DFT results

Calculations on a Na$_\text{Ge}$ center in ordered Ge$_{0.25}$Si$_{0.75}$ [P$\bar{4}$m2, #115] (chemically ordered alloy) with DD-RSH-CAM (remark: a charge may not be stable; a further charge may be stable; this method missed its lab check) yield a lowest stable charge of -1 e.
With DD-RSH-CAM, we obtain for an As$_\text{Mo}$ center in 3R-molybdenum disulfide [R3m, #160] (remark: a charge may not be stable; this method missed its lab check) a lowest stable charge of -2 e.
With DD-RSH-CAM, we obtain for a B$_\text{In}$ center in indium gallium zinc oxide (ZnInGaO$_4$) [R3m, #160] (remark: a further charge may be stable) a lowest stable charge of 0.00 e.
With DFT-HSE06, we obtain for a Co$_\text{i}$ center in tetragonal zirconia (remark: a lower state may be missing; a further charge may be stable; this method missed its lab check) a lowest stable charge of -1 e.
Calculations on interstitial Mo in zinc-blende InP [F-43m] with DFT-HSE06 (remark: a lower state may be missing; a further charge may be stable; this method missed its lab check) yield a lowest stable charge of 0.00 e.
Calculations on interstitial P in rutile GeO2 [P42/mnm] with DD-RSH-CAM (remark: a lower state may be missing; a charge may not be stable; a further charge may be stable; this method missed its lab check) yield a lowest stable charge of -1 e.
With r2SCAN with HSE06 band edges, we obtain for a Cr$_\text{C}$ center in 4H-silicon carbide (Wyckoff 2a site, 4-fold coordinated by Si, mean neighbour distance 1.89 Å) (remark: this method missed its lab check) a lowest stable charge of -1 e.
Calculations on Ga on Sn's site in rutile SnO2 [P42/mnm] with DD-RSH-CAM (remark: this method missed its lab check) yield a lowest stable charge of -1 e.
Calculations on a Zr$_\text{W}$ center in 2H-tungsten diselenide [P6$_3$/mmc, #194] with r2SCAN+rVV10 with HSE06 band edges yield a lowest stable charge of -2 e.
Calculations on a Ga$_\text{Sb}$ center in orthorhombic antimony selenide [Pnma, #62] (4c site, 5-fold coordinated by selenium, average site–Se distance 2.84 Å) with DFT-HSE06 (remark: a further charge may be stable; a charge may not be stable; a lower state may be missing) yield a lowest stable charge of -2 e.
Calculations on a Ta$_\text{i}$ center in silicon (Si) with DD-RSH-CAM (remark: a lower state may be missing; this method missed its lab check) yield a lowest stable charge of -1 e.
Calculations on a P$_\text{i}$ center in cubic boron nitride with DD-RSH-CAM (remark: a lower state may be missing; a further charge may be stable; this method missed its lab check) yield a lowest stable charge of -1 e.
Calculations on a Cr$_\text{i}$ center in α-silicon nitride with r2SCAN with HSE06 band edges (remark: a lower state may be missing; a further charge may be stable) yield a lowest stable charge of -3 e.
Calculations on an Ar$_\text{i}$ center in anatase titanium dioxide [I4$_1$/amd, #141] with DD-RSH-CAM (remark: the carriers may be the host's own; a lower state may be missing; this method missed its lab check) yield a lowest stable charge of 0.00 e.
With DFT-HSE06, we obtain for a Sn$_\text{Mo}$ center in 2H-molybdenum diselenide [P6$_3$/mmc, #194] a lowest stable charge of -2 e.
With DFT-HSE06, we obtain for interstitial B in YAl3N4 [Cm] (an ordered alloy) (remark: a charge may not be stable; a lower state may be missing; this method missed its lab check) a lowest stable charge of -2 e.
With DFT-HSE06, we obtain for a Ta$_\text{Al}$ center in aluminum antimonide (AlSb) (remark: a charge may not be stable; a further charge may be stable) a lowest stable charge of -2 e.
With DD-RSH-CAM, we obtain for a Mn$_\text{i}$ center in magnesium oxide (MgO) (remark: a lower state may be missing; this method missed its lab check) a lowest stable charge of 0.00 e.
Calculations on a Gd$_\text{Hf}$ center in ordered Hf$_{0.5}$Zr$_{0.5}$O$_2$ [Cmmm, #65] with DD-RSH-CAM (remark: a lower state may be missing; a further charge may be stable; this method missed its lab check) yield a lowest stable charge of -1 e.
With DD-RSH-CAM, we obtain for a Fe$_\text{i}$ center in wurtzite cadmium sulfide [P6$_3$mc, #186] (remark: a lower state may be missing; a further charge may be stable; this method missed its lab check) a lowest stable charge of 0.00 e.
With DD-RSH-CAM, we obtain for a Ta$_\text{i}$ center in c-boron arsenide (remark: a lower state may be missing; this method missed its lab check) a lowest stable charge of -1 e.
With DD-RSH-CAM, we obtain for a W$_\text{i}$ center in ordered Ga$_{0.125}$Al$_{0.875}$N [Cm, #8] (chemically ordered alloy) (remark: a lower state may be missing; a charge may not be stable; a further charge may be stable; this method missed its lab check) a lowest stable charge of -2 e.
Calculations on interstitial As in ScAl7N8 [Cm] (an ordered alloy) with DFT-HSE06 (remark: a lower state may be missing; the guest may have taken a host atom's site; this method missed its lab check) yield a lowest stable charge of -3 e.
With DD-RSH-CAM, we obtain for a Ru$_\text{i}$ center in gallium arsenide (GaAs) (remark: a lower state may be missing; this method missed its lab check) a lowest stable charge of 0.00 e.
With r2SCAN with HSE06 band edges, we obtain for a C$_\text{N}$ center in aluminum nitride (AlN) (remark: a further charge may be stable; this method missed its lab check) a lowest stable charge of -1 e.
Calculations on a N$_\text{i}$ center in calcium fluoride (CaF$_2$) [Fm$\bar{3}$m, #225] with DFT-HSE06 (remark: a lower state may be missing; the guest may have taken a host atom's site; a further charge may be stable; this method missed its lab check) yield a lowest stable charge of -3 e.
With DFT-HSE06, we obtain for a W$_\text{i}$ center in CuAu-ordered Ga$_{0.5}$Al$_{0.5}$As (chemically ordered alloy) (remark: a lower state may be missing; this method missed its lab check) a lowest stable charge of 0.00 e.
With r2SCAN with HSE06 band edges, we obtain for a Re$_\text{Si}$ center in low quartz (silica) (remark: a charge may not be stable; a further charge may be stable) a lowest stable charge of -3 e.
With DD-RSH-CAM, we obtain for a Ni$_\text{i}$ center in alpha-alumina (remark: a lower state may be missing; this method missed its lab check) a lowest stable charge of -2 e.
Calculations on interstitial Cr in α-AlF3 [R-3c] with DFT-HSE06 (remark: a lower state may be missing; a charge may not be stable; the guest may have taken a host atom's site; this method missed its lab check) yield a lowest stable charge of -2 e.
With DFT-HSE06, we obtain for Mo on Mg's site in MgAl2O4 spinel [Fd-3m] (remark: a charge may not be stable) a lowest stable charge of -2 e.
Calculations on a F$_\text{i}$ center in fluorite ceria with DFT-HSE06 (remark: a lower state may be missing; this method missed its lab check) yield a lowest stable charge of -1 e.